r2SCAN predicts that tetragonal Ir₄Si₃ [I4/mmm, tetragonal] (remark: the magnetic order is undecided) has a net magnetic moment μ of 0.0 μB/atom.

r2SCAN gives trigonal Cu₂O₄Ru [P-3m1, trigonal] a heat of formation of -0.7 eV/atom.

r2SCAN+rVV10 predicts that tetragonal CoNi₂Sb₄Ti [P4/mmm, tetragonal] has a density of 7.07 g/cm³, a decomposition energy (negative if stable) of 341 meV per atom, a cohesive energy Ec of 3.92 eV/atom and a total DOS at the Fermi energy of 0.33 per eV per atom.

HSE06 predicts that cubic Ni₃O₄Zn [Pm-3m, cubic] has a calculated E_gap of 3.7 eV.

r2SCAN+U predicts that Cu2Sc2O5 [P21/m] has a density of 4.67 g/cm³ and a decomposition energy (negative if stable) of 77 meV per atom.

r2SCAN+rVV10 gives MgNiGe3As4 [C2/m] a net magnetic moment μ of 0.0 μB/atom.

r2SCAN+rVV10 gives LaBiO2 [P63/mmc] (no spin) a heat of formation of -2.5 eV/atom.

r2SCAN+U gives MnFe3In3GaO12 [P63/mmc] a mean atomic volume of 11 Å³ per atom.

r2SCAN gives cubic Cu₉Ti₄Zn₃ [Pm-3m, cubic] an incompressibility of 150 GPa.

r2SCAN gives triclinic C₂Ca [P-1, triclinic] a shear modulus G of 31 GPa and a Young modulus of 81 GPa.

r2SCAN gives orthorhombic Ni₄Si₃ [Pmc2₁, orthorhombic] a heat of formation of -0.5 eV/atom.

r2SCAN gives trigonal CuO₆SbTi₂ [P31m, trigonal] a mean atomic volume of 14 Å³ per atom.

r2SCAN gives rhombohedral N₄Y₅ [R-3m, rhombohedral] a net magnetic moment μ of 0.0 μB/atom.

r2SCAN+U gives Mn(SO4)(OH) [C2/c] an incompressibility of 48 GPa.

r2SCAN gives LiAlBPN4 [I-4] a heat of formation of -1.1 eV/atom.

r2SCAN+rVV10 predicts that Ga3P4 [Cm] has a calculated E_gap of 0.3 eV.

r2SCAN+U gives monoclinic Ca₄NiO₅ [C2/m, monoclinic] a density of 3.89 g/cm³.

r2SCAN+rVV10 gives rhombohedral Cr₂OSe₄Si [R3m, rhombohedral] a density of 4.54 g/cm³, a decomposition energy (negative if stable) of 52 meV per atom and a cohesive energy Ec of 4.38 eV/atom.

r2SCAN predicts that Cr3SiTe4 [Cmmm] (no spin) has a mean atomic volume of 26 Å³ per atom.

r2SCAN+rVV10 predicts that tetragonal CuPtS₂ [P4₂/mmc, tetragonal] has a heat of formation of -0.4 eV/atom.

r2SCAN+rVV10 predicts that tetragonal CuGaGe₂P₄ [P-42c, tetragonal] (spin-paired calculation) has a calculated minimum vertical gap between the valence and conduction bands of 0.65 eV.

r2SCAN+rVV10 predicts that Cu2PSe4F [P21212] has a net magnetic moment μ of 0.0 μB/atom.

PBEsol+DMFT at 600 K with J = 0.4 eV and a fixed double counting, paramagnetic gives NbFe4Al8 [I4/mmm] (j: 0.4, double counting: fixed, bands: pbesol, kelvin: 600) an Eg (DMFT, paramagnetic) of 0.0 eV, a DFT+DMFT mass enhancement factor of 1.69, a linear specific-heat coefficient γ (DMFT, per f.u.) of 102.1 mJ/(mol K²), a largest screened local moment along one axis from paramagnetic DMFT of 0.56 μ_B and a largest equal-time local moment ⟨m_z²⟩^(1/2) from dynamical mean-field theory (DMFT) of 1.75 μ_B.

DD-r2SCANH with spin-orbit coupling gives tetragonal PbS₄W [I4₁/a, tetragonal] a calculated E_gap of 1.5 eV.